Simulation summary

monoclinic HfO2(010) slab contacted on both sides by TiN(001), O atom (bonded to 3 Hf at 2.02 to 2.26 Å; 2.4 Å from the defect's centre; 4.5 Å into the monoclinic HfO2(010) from the electrode's outer plane) at an O vacancy (4.4 Å into the monoclinic HfO2(010) from the electrode's outer plane) in a stack by PBEsol ΔSCF on r²SCAN geometries (remark: atoms' shifts narrowly missed their lab check; one small model of the interface; the stack has a lower, rebuilt form) => EB(O 1s, with defect) − EB(O 1s, same atom without defect) 0.34 eV, initial-state component of the O 1s CLS vs. the same atom in the defect-free cell 0.39 eV, final-state relaxation contribution to the O 1s BE shift vs. the same atom with no defect -0.05 eV
amorphous In-Zn oxide (In:Zn = 2:1), O atom (neighbours Zn at 2.00 Å (which has 4 O), In at 2.19 Å (6 O), In at 2.27 Å (6 O), In at 2.28 Å (6 O)), defect-free, quenched sample 6 by LAK ΔSCF on r²SCAN geometries (remark: not checked against measurements; a learned potential made the glass) => O 1s core-level binding energy shift relative to the O average in the defect-free film 0.13 eV
hexagonal La2O3, V(La)-Hf(La) pair, charge 0, on the O site with 4 La at 2.37 to 2.45 Å, atom: O with 3 La at 2.28 to 2.32 Å, 2.5 Å from the defect by r²SCAN ΔSCF (remark: such values missed their lab check) => O 1s binding energy shift with respect to the corresponding site in the pristine bulk -0.43 eV, O 1s XPS chemical shift vs. the mean of all oxygen sites in the defect-free crystal -0.30 eV, initial-state contribution to the O 1s core-level shift relative to the same site in the perfect crystal -0.39 eV, final-state term of the O 1s CLS (referenced to the equivalent site in the defect-free bulk) -0.04 eV
amorphous mixed oxide of indium, gallium and zinc in the atomic proportions 10:1:1, O atom (neighbours Ga at 1.87 Å (which has 4 O), Ga at 1.88 Å (4 O), In at 2.07 Å (4 O)), defect-free, quenched sample 6 by r²SCAN ΔSCF (remark: not checked against measurements; a learned potential made the glass) => O 1s core-level binding energy shift relative to the O average in the defect-free film 1.23 eV
bare Ru(0001), O atom (bonded to C; one of 2 alike) of intact adsorbed dicobalt hexacarbonyl tert-butylacetylene, coverage 0.63 per nm² by r²SCAN ΔSCF on r²SCAN+rVV10 geometries (remark: not checked against measurements; partly dissociated, with a bond stretched by over 18%; a charge-transfer final state, so the main line may lie higher) => ΔEB(O 1s) + Φ(adsorbate-free surface), relative to gaseous Co2(CO)6(HC≡CtBu), O bonded to C -2.03 eV, final-state (screening) part of the O 1s shift (relative to O bonded to C in gaseous CCTBA, after adding the adsorbate-free surface's work function) -1.98 eV
amorphous ZrO2 on amorphous SiO2, O atom (bonded to 1 H at 0.96 Å and 3 Zr at 2.24 to 2.50 Å; bonded to the added H; 1.8 Å into the amorphous ZrO2 from the interface) at interstitial H (charge +1; 0.9 Å into the amorphous ZrO2 from the interface) in a stack by PBEsol ΔSCF on HSE06 geometries (remark: atoms' shifts narrowly missed their lab check; one small model of the interface; includes a wider rearrangement of the stack) => EB(O 1s, with defect) − EB(O 1s, same atom without defect) 1.79 eV, initial-state component of the O 1s CLS vs. the same atom in the defect-free cell 0.87 eV, final-state relaxation contribution to the O 1s BE shift vs. the same atom with no defect 0.92 eV
amorphous HfO2 with 6.7 F atoms/nm², O atom (bonded to H and O, and to Hf of the surface; donating an H bond to F; one of 2 alike) of intact adsorbed H2O2, coverage 0.84 per nm² by HSE06 ΔSCF on r²SCAN+rVV10 geometries (remark: not checked against measurements; one small patch, and a learned potential made the glass; the surface is metastable, as it has a lower form; a bond of the surface opens; less sure, as electrons probably drifted into a level that the hole pulls down) => BE(O 1s) − BE(O 1s of O bonded to H and O in gaseous H2O2) 0.03 eV
hydroxylated α-Al2O3(0001), with 15.3 bridging OH per nm², O atom (bonded to C and In; accepting an H bond from O; one of 6 alike) of intact adsorbed In(acac)3, coverage 0.73 per nm² by PBEsol ΔSCF on r²SCAN+rVV10 geometries (remark: not checked against measurements) => core-level O 1s binding-energy shift (relative to O bonded to C and In in gaseous In(acac)3) -0.92 eV
amorphous oxide of In and Zn in the atomic ratio 1:2, O atom (neighbours Zn at 1.93 Å (which has 4 O), Zn at 2.02 Å (4 O), In at 2.18 Å (6 O), In at 2.29 Å (4 O); 3.2 Å from the defect) at an O vacancy holding one H (charge -1; as H on metal; the missing O was bonded to 2 In and 2 Zn; nearest metals Zn at 1.9 Å, In at 2.1 Å, In at 2.3 Å, Zn at 2.7 Å and Zn at 3.2 Å) by r²SCAN ΔSCF (remark: not checked against measurements; a learned potential made the glass; it may ionize in a larger cell; metals trap two of the electrons, and in HSE06 such forms are almost never as stable as charge +1; without the cell's charged background, about 0.2 eV higher per unit of positive charge) => O 1s core-level binding energy shift relative to the O average in the defect-free film -0.54 eV
SiO2 on Si(111), O atom (bonded to 2 Si at 1.62 to 1.67 Å with an angle of 137°; 3.2 Å from the defect's centre; 0.8 Å into the amorphous SiO2 from the interface) at interstitial H (charge -1; 2.4 Å into the amorphous SiO2 from the interface) in a stack by r²SCAN ΔSCF on HSE06 geometries (remark: atoms' shifts narrowly missed their lab check; one small model of the interface; a bond of the stack has broken) => EB(O 1s, with defect) − EB(O 1s, same atom without defect) -0.33 eV
non-crystalline Al2O3 layer over a non-crystalline InGa3Zn2O8 underlayer, O atom (bonded to 1 Ga at 1.74 Å and 1 Zn at 1.81 Å with an angle of 123°; 4.0 Å from the defect's centre; 0.8 Å into the amorphous InGa3Zn2O8 from the interface) at N on O's site with added H (charge +6; 1.6 Å into the amorphous InGa3Zn2O8 from the interface) in a stack by PBEsol ΔSCF on HSE06 geometries (remark: atoms' shifts narrowly missed their lab check; one small model of the interface; includes a wider rearrangement of the stack; an unsure alignment) => core-level shift (CLS) of O 1s from its mean binding energy inside the pristine (defect-free) amorphous InGa3Zn2O8 -0.08 eV, O 1s initial-state shift with respect to the average binding energy in the interior of the amorphous InGa3Zn2O8 without the defect -0.25 eV, final-state contribution to the O 1s core-level shift relative to the mean line inside defect-free amorphous InGa3Zn2O8 0.17 eV
amorphous oxide of In and Ga in the atomic ratio 1:5, O atom (neighbours Ga at 1.82 Å (which has 5 O), Ga at 1.89 Å (5 O), Ga at 1.92 Å (5 O)), defect-free, quenched sample 7 by LAK ΔSCF on r²SCAN geometries (remark: not checked against measurements; a learned potential made the glass) => O 1s core-level binding energy shift relative to the O average in the defect-free film -0.42 eV
bare C54-phase TiSi2(001), O atom (bonded to C and Si; one of 2 alike) of intact adsorbed Si(OEt)4, coverage 0.64 per nm² by r²SCAN ΔSCF on r²SCAN+rVV10 geometries (remark: not checked against measurements; the thin slab distorts; the surface is metastable, as it has a lower form) => core-level O 1s binding-energy shift (relative to O bonded to C and Si in gaseous Si(OEt)4, after adding the adsorbate-free surface's work function) -1.75 eV, initial-state part of the O 1s shift (relative to O bonded to C and Si in gaseous Si(OEt)4, after adding the adsorbate-free surface's work function) 0.15 eV, final-state (screening) part of the O 1s shift (relative to O bonded to C and Si in gaseous Si(OEt)4, after adding the adsorbate-free surface's work function) -1.90 eV
Si3N4 with an overlayer of SiO2, O atom (bonded to 1 Si at 1.64 Å and 1 As at 1.83 Å with an angle of 110°; bonded to the added As; 0.9 Å into the amorphous Si3N4 from the interface) at a Si dangling bond (backed by two N and one O) with As in place of the Si (charge -1; spin moment 1 μB; 0.1 Å into the amorphous Si3N4 from the interface) in a stack by PBEsol ΔSCF on HSE06 geometries (remark: atoms' shifts narrowly missed their lab check; one small model of the interface; the mean of any spin-split line; includes this model's interface dipole) => core-level shift (CLS) of O 1s from its mean binding energy inside the pristine (defect-free) amorphous SiO2 -2.10 eV
Al2O3/Si(001) stack, O atom (bonded to 3 Al at 1.79 to 1.93 Å; 2.5 Å from the defect's centre; 4.6 Å into the amorphous Al2O3 from the interface) at an O vacancy (charge 0; 4.3 Å into the amorphous Al2O3 from the interface) in a stack by PBEsol ΔSCF on HSE06 geometries (remark: atoms' shifts narrowly missed their lab check; one small model of the interface) => core-level shift (CLS) of O 1s from its mean binding energy inside the pristine (defect-free) amorphous Al2O3 -0.40 eV, O 1s initial-state shift with respect to the average binding energy in the interior of the amorphous Al2O3 without the defect -0.01 eV, final-state contribution to the O 1s core-level shift relative to the mean line inside defect-free amorphous Al2O3 -0.39 eV
hydroxylated bixbyite In2O3(111), with 3.4 bridging OH per nm², O atom (in C2H6InO3; bonded to C and O) of the adsorbed product of the step O-InMe2* + O3 → O-InMe(CH2-OOOH)* (earlier: InMe3 binds at O-H and loses Me as CH4), coverage 0.56 per nm² by HSE06 ΔSCF on r²SCAN+rVV10 geometries (remark: not checked against measurements; the product may have lower forms; less sure, as electrons probably drifted into a level that the hole pulls down) => O 1s core-level shift (CLS) from O bonded to O in the free O3 molecule -3.64 eV
amorphous mixed oxide of indium, gallium and zinc in the atomic proportions 4:1:1, O atom (neighbours Ga at 1.92 Å (which has 5 O), Ga at 1.95 Å (3 O), In at 2.19 Å (6 O), In at 2.28 Å (6 O); 3.08 Å from the defect) at an O vacancy with one H 3.2 Å away (charge -1; as H on metal; the missing O was bonded to 2 In, 1 Ga and 1 Zn; the metals nearest to the vacant site are Ga at 1.5 Å, In at 1.9 Å, In at 2.1 Å, Ga at 3.7 Å and In at 3.8 Å) by HSE06 ΔSCF on r²SCAN geometries (remark: not checked against measurements; a learned potential made the glass; it may ionize in a larger cell; metals trap two of the electrons, and in HSE06 such forms are almost never as stable as charge +1; includes a lasting rearrangement of the glass; without the cell's charged background, about 0.2 eV higher per unit of positive charge) => O 1s core-level binding energy shift relative to the O average in the defect-free film 0.70 eV
hydroxylated rutile SnO2(110), 4.7 OH_t and 4.7 OH_b per nm², O atom (in CHO2; bonded to C, and to Sn of the surface) of the adsorbed product of the step OH* + HCOOH → O2CH* + H2O, coverage 0.78 per nm² by PBEsol ΔSCF on r²SCAN+rVV10 geometries (remark: not checked against measurements; the product may have lower forms) => EB(O 1s) − EB(O 1s, O bonded to C in HCOOH gas) -1.60 eV
amorphous oxide of In and Zn in the atomic ratio 5:1, O atom (neighbours In at 2.03 Å (which has 6 O), In at 2.03 Å (6 O), In at 2.10 Å (6 O); 3.63 Å from the defect) at an O vacancy holding one H (charge -1; as H on metal; the missing O was bonded to 3 In; nearest metals In at 1.8 Å, In at 2.1 Å, In at 2.4 Å, In at 3.4 Å and In at 3.6 Å) by r²SCAN ΔSCF (remark: not checked against measurements; a learned potential made the glass; it may ionize in a larger cell; metals trap two of the electrons, and in HSE06 such forms are almost never as stable as charge +1; without the cell's charged background, about 0.2 eV higher per unit of positive charge) => O 1s core-level binding energy shift relative to the O average in the defect-free film -0.42 eV
non-crystalline HfO2 layer over a non-crystalline InGaZn4O7 underlayer, O atom (bonded to 3 Zn at 1.97 to 2.06 Å and 1 In at 2.07 Å; 4.4 Å from the defect's centre; 2.8 Å into the amorphous InGaZn4O7 from the interface) at an O vacancy (charge +2; 0.6 Å into the amorphous InGaZn4O7 from the interface) in a stack by HSE06 ΔSCF (remark: atoms' shifts narrowly missed their lab check; one small model of the interface; includes a wider rearrangement of the stack) => EB(O 1s, with defect) − EB(O 1s, same atom without defect) 0.85 eV
amorphous mixed oxide of indium, gallium and zinc in the atomic proportions 2:3:1, O atom (of a hydroxyl; neighbours Ga at 2.03 Å (which has 5 O), Ga at 2.05 Å (6 O), Ga at 2.28 Å (6 O); H at 0.978 Å; 0.98 Å from the defect) at interstitial H (charge +1; as a hydroxyl; nearest metals Ga at 2.4 Å, Ga at 2.5 Å, In at 2.7 Å, Ga at 2.9 Å and Ga at 3.0 Å) by r²SCAN ΔSCF (remark: a learned potential made the glass; without the cell's charged background, about 0.2 eV higher per unit of positive charge) => O 1s core-level binding energy shift relative to the O average in the defect-free film 1.30 eV
monoclinic ZrO2 [P21/c], Cl on O's site next to Sc on Zr's site, charge 0, on the O site with 3 Zr at 2.05 to 2.16 Å, atom: O with 3 Zr at 2.15 to 2.26 Å and 1 Sc at 2.20 Å, 2.2 Å from the defect by HSE06 ΔSCF on r²SCAN geometries (remark: such values missed their lab check) => O 1s binding energy shift with respect to the corresponding site in the pristine bulk -0.33 eV, O 1s XPS chemical shift vs. the mean of all oxygen sites in the defect-free crystal -0.08 eV
amorphous mixed oxide of indium, gallium and zinc in the atomic proportions 5:1:3, O atom (neighbours Zn at 1.92 Å (which has 3 O), In at 2.08 Å (5 O), In at 2.15 Å (5 O), In at 2.57 Å (5 O); 2.55 Å from the defect) at an O vacancy holding one H (charge -1; as H on metal; the missing O was bonded to 4 In; nearest metals In at 1.7 Å, In at 1.8 Å, In at 2.2 Å, In at 2.4 Å and Zn at 3.2 Å) by LAK ΔSCF on r²SCAN geometries (remark: not checked against measurements; a learned potential made the glass; it may ionize in a larger cell; metals trap two of the electrons, and in HSE06 such forms are almost never as stable as charge +1; without the cell's charged background, about 0.2 eV higher per unit of positive charge) => O 1s core-level binding energy shift relative to the O average in the defect-free film -0.67 eV
bare Cu(111), O atom (bonded to C and Sn) of intact adsorbed Sn(OMe)4, coverage 1.14 per nm² by RPBE ΔSCF on r²SCAN+rVV10 geometries (remark: not checked against measurements; partly dissociated, with a bond stretched by over 18%; a charge-transfer final state, so the main line may lie higher) => core-level O 1s binding-energy shift (relative to O bonded to C and Sn in gaseous Sn(OMe)4, after adding the adsorbate-free surface's work function) -1.88 eV
non-crystalline HfO2 layer over a non-crystalline In3GaZn2O8 underlayer, added O atom (bonded to 1 O at 1.47 Å, 2 Zn at 2.06 to 2.13 Å and 1 Hf at 2.17 Å; 0.4 Å into the amorphous In3GaZn2O8 from the interface) at interstitial O (charge 0; 0.4 Å into the amorphous In3GaZn2O8 from the interface) in a stack by PBEsol ΔSCF on HSE06 geometries (remark: atoms' shifts narrowly missed their lab check; one small model of the interface) => core-level shift (CLS) of O 1s from its mean binding energy inside the pristine (defect-free) amorphous In3GaZn2O8 1.73 eV, O 1s initial-state shift with respect to the average binding energy in the interior of the amorphous In3GaZn2O8 without the defect 1.60 eV, final-state contribution to the O 1s core-level shift relative to the mean line inside defect-free amorphous In3GaZn2O8 0.13 eV
amorphous oxide of In and Zn in the atomic ratio 1:5, O atom (of a hydroxyl; neighbours Zn at 1.99 Å (which has 5 O), Zn at 2.03 Å (4 O), In at 2.57 Å (4 O); H at 0.994 Å; 0.99 Å from the defect) at interstitial H (charge -1; as a hydroxyl; nearest metals Zn at 2.4 Å, Zn at 2.4 Å, Zn at 2.7 Å, Zn at 2.7 Å and Zn at 3.0 Å) by HSE06 ΔSCF on r²SCAN geometries (remark: a learned potential made the glass; it may ionize in a larger cell; metals trap two of the electrons, and in HSE06 such forms are almost never as stable as charge +1; includes a lasting rearrangement of the glass; without the cell's charged background, about 0.2 eV higher per unit of positive charge) => O 1s core-level binding energy shift relative to the O average in the defect-free film 0.64 eV
amorphous mixed oxide of indium, gallium and zinc in the atomic proportions 5:1:6, O atom (neighbours Zn at 1.96 Å (which has 4 O), Zn at 2.00 Å (4 O), In at 2.14 Å (5 O), In at 2.35 Å (6 O)), defect-free, quenched sample 5 by HSE06 ΔSCF on r²SCAN geometries (remark: not checked against measurements; a learned potential made the glass) => O 1s core-level binding energy shift relative to the O average in the defect-free film 0.04 eV
HfO2/SiO2 gate stack on Si0.75Ge0.25(001) biaxially strained to Si, O atom (bonded to 2 Si at 1.65 to 1.66 Å with an angle of 144°; 5.8 Å from the defect's centre; 0.1 Å into the Si0.75Ge0.25 from the Si0.75Ge0.25/SiO2 interface at the channel's upper face) at interstitial H (charge 0; spin moment 1 μB; 1.4 Å into the amorphous SiO2 from the Si0.75Ge0.25/SiO2 interface at the channel's upper face) in a stack by PBEsol ΔSCF on HSE06 geometries (remark: atoms' shifts narrowly missed their lab check; one small model of the interface; the alloy is an ordered stand-in; the mean of any spin-split line) => EB(O 1s, with defect) − EB(O 1s, same atom without defect) -0.04 eV
amorphous In-Ga-Zn oxide (In:Ga:Zn = 2:1:3), O atom (neighbours Ga at 1.89 Å (which has 5 O), Zn at 2.07 Å (4 O), In at 2.13 Å (5 O); 2.5 Å from the defect) at interstitial H (charge -1; as H on metal; nearest metals In at 1.8 Å, Ga at 1.9 Å, Zn at 2.5 Å, Zn at 3.2 Å and In at 3.3 Å) by LAK ΔSCF on r²SCAN geometries (remark: not checked against measurements; a learned potential made the glass; usually not the lowest form at this charge; includes a lasting rearrangement of the glass; without the cell's charged background, about 0.2 eV higher per unit of positive charge) => O 1s core-level binding energy shift relative to the O average in the defect-free film -0.80 eV
orthorhombic Hf0.5Zr0.5O2 between W(001) electrodes with 6.0 more O per nm², O atom (bonded to 2 W at 2.02 to 2.12 Å, 1 Zr at 2.17 Å and 1 La at 2.49 Å; bonded to the added La; 1.4 Å outside the electrode's outer plane that the polarization points towards) at La on Zr's site (2.7 Å into the orthorhombic Hf0.5Zr0.5O2 from the electrode's outer plane that the polarization points towards) in a stack by PBEsol ΔSCF on r²SCAN geometries (remark: atoms' shifts narrowly missed their lab check; one small model of the interface; the stack has a lower, rebuilt form; includes a wider rearrangement of the stack) => EB(O 1s, with defect) − EB(O 1s, same atom without defect) -0.44 eV, initial-state component of the O 1s CLS vs. the same atom in the defect-free cell -0.36 eV, final-state relaxation contribution to the O 1s BE shift vs. the same atom with no defect -0.08 eV
GaN with SiO2 films on its polar faces, O atom (bonded to 2 Si at 1.62 to 1.64 Å with an angle of 128°; 4.0 Å from the defect's centre; 1.4 Å into the amorphous SiO2 from the interface at the N face (000-1) of GaN) at an O vacancy (charge +2; 1.3 Å into the amorphous SiO2 from the interface at the N face (000-1) of GaN) in a stack by r²SCAN ΔSCF on HSE06 geometries (remark: atoms' shifts narrowly missed their lab check; one small model of the interface; includes a wider rearrangement of the stack) => EB(O 1s, with defect) − EB(O 1s, same atom without defect) 1.25 eV
amorphous Ga-Zn oxide (Ga:Zn = 1:1), O atom (of a hydroxyl; neighbours Zn at 2.04 Å (which has 4 O), Zn at 2.08 Å (4 O), Zn at 2.15 Å (4 O); H at 0.983 Å; 0.98 Å from the defect) at interstitial H (charge +1; as a hydroxyl; nearest metals Zn at 2.4 Å, Zn at 2.5 Å, Zn at 2.5 Å, Ga at 3.0 Å and Zn at 3.0 Å) by HSE06 ΔSCF on r²SCAN geometries (remark: a learned potential made the glass; without the cell's charged background, about 0.2 eV higher per unit of positive charge) => O 1s core-level binding energy shift relative to the O average in the defect-free film 1.53 eV